First-principles data

Task: estimate the r²SCAN result for Rb2K4O (space group I4/mmm).
Answer: second-largest principal plasma energy ħω_p as a fraction of the largest 1, solar absorptivity of a planar surface 31 %, light transmittance τ_v of a layer of thickness 10 nm under daylight illumination 92 %, quasi-static Q_LSPR (−ε_1/ε_2) at 633 nm 2.43, optical reflectance for 633 nm light 68 % and reflectance contrast between polarisations at 633 nm 3 points